Computed values

## SiOCH model surface of methylated a-SiO2 (2.8 Si-CH3/nm², 1.4 OH/nm²), benzaldehyde adsorbed, 1.45 nm² supercell, gas pressure 10 Pa
transition-state theory on optB88-vdW//r²SCAN+rVV10 results
remark: not checked against measurements; a lower, reacted state exists; one patch of a glass that a learned potential made; the slab may have a lower form
log10 of the equilibrium site occupancy (fraction of sites) by the intact molecule at 250 °C, neglecting reactions: -4.6